Calculated properties

| compound | symmetry | case | method | remark | result |
|---|---|---|---|---|---|
| SnMgSbAs | I2_12_12_1, #24 | - | DFT (r2SCAN) | - | density 4.55 g/cm³; formation energy with respect to competing phases 63 meV per atom; cohesive energy per atom 2.89 eV atom⁻¹ |
| Mo2SiAs (10-10) | P-6m2, #187 | - | DFT (PBEsol) | - | E_surf 2.32 J/m² |
| CoReTb (110) | Cmcm, #63 | - | DFT (r2SCAN) | - | WF 2.92 eV |
| Fe6GeTe6S2 | C222 | - | r²SCAN+DMFT at 600 K with a fixed double counting | with mostly assumed scattering | DMFT power factor in the paramagnetic state at 600 K 1.5 μW/(cm K²); electronic contribution to the thermal conductivity of the paramagnetic phase at 600 K (DMFT) 4.4 W/m·K |
| BiAu3La3Sb3 | C2, #5 | - | Boltzmann equation in r²SCAN | - | coherence fraction κ_C/(κ_P + κ_C) at 300 K from r2SCAN BTE calculations 9.07 %; lattice thermal conductivity anisotropy ratio κ_max/κ_min at 300 K (BTE, r2SCAN) 1.03; lattice contribution to the thermal conductivity along the least conducting axis at 300 K, calculated by solving the BTE with the r²SCAN functional 1.47 W/m·K; mean relative spectral width of the phonon modes at 300 K from Boltzmann transport theory at the r²SCAN level 1.60 %; mean κ_lat at T = 300 K obtained by solving the phonon Boltzmann equation with r2SCAN force constants 1.49 W/m·K |
| KCoO2 | R-3m | temperature: 300, grain: 20 | r²SCAN+U | - | κ_ph ∥ c (300 K, BTE, r2SCAN with Hubbard U) 16.01 W/m·K |
| NiCl2O4 | C2/c, #15 | - | r²SCAN+U | - | E_f -0.36 eV atom⁻¹ |
| ZnInON | Pca21 | - | strained cells' levels (r²SCAN, without spin-orbit coupling) | - | valence-band deformation potential 0.9 eV |
| pseudobrookite-type trititanium pentoxide | - | - | r²SCAN+U with independent particles and r²SCAN+U's gap, where absorption reaches 1 per μm | by direct transitions alone, 0.04 eV above the indirect gap | photon energy at which the absorption coefficient reaches 1 μm⁻¹ 0.74 eV |
| KLiBa2Ag2Po2Te4 | Pmmn | - | r²SCAN+rVV10 | - | theoretical bandgap energy 0.00 eV |
| CoHoCsSe3 | Cmcm, #63 | - | PBEsol+U | - | ω_max(Γ) without LO-TO splitting 249 cm-1; frequency ω of the phonon with the highest infrared intensity 130 cm-1; IR intensity ratio I_max/ΣI 29 %; integrated intensity of the strongest infrared band 284 km/mol per formula unit; total integrated infrared absorption intensity per unit volume 5.71 km/mol per Å³ |
| InNi2PaPr | Cmmm, #65 | - | DFT (r2SCAN) | - | modulus of rigidity (G) 35 GPa; Young's modulus 95 GPa |
| CuSeO3 | Pnma | - | r²SCAN+U | - | net spin moment 0.00 Bohr magnetons per atom |
| Mo6ZrS8 | P-1, #2 | - | DFT (r2SCAN) | - | E_f -0.97 eV atom⁻¹ |
| Sn7CeO16 | Fmmm, #69 | - | hybrid DFT (HSE06) | - | V/N 12.5 Å³/atom |
| PtNiFe | P3_112, #151 | - | DFT (r2SCAN) | - | compression modulus 216 GPa |
| Cu3Ge15O26 | Cm | - | r²SCAN, from the optical spectrum | - | plasma frequency of the Drude term 2.05 eV |
| AlInO3 | P6_3/mmc, #194 | - | G₀W₀@r²SCAN | - | theoretical smallest vertical QP gap minus fundamental QP gap (G₀W₀ without e–h interaction) 0.43 eV |
| Al32O47 | C2, #5 | - | DFT (r2SCAN) | - | E_f -3.25 eV atom⁻¹ |
| Y3N2F2 | R-3m, #166 | - | r²SCAN+D4, for the best-conducting or the mean polarisation | - | lowest plasmon excitation energy (polarization-averaged or polarized along the best-conducting direction) 2.09 eV |
| CuCo4Nb3Ti2Ge5 | I-4m2, #119 | - | DFT (r2SCAN) | - | net spin moment 0.00 Bohr magnetons per atom |
| RbBaTiTaO6 | R3m | - | DFT (r2SCAN) | - | V/N 13.2 Å³/atom |
| MgSc2B6 | Pbam, #55 | - | DFT (r2SCAN) | - | modulus of rigidity (G) 165 GPa; Young's modulus 378 GPa |
| VRuO4 | P-42_1m, #113 | - | r²SCANh | - | V/N 10.1 Å³/atom |